DFT results

Fr2Np(AsO4)2 in I4_1/amd by r2SCAN+U → net magnetic moment 0.23 μB per atom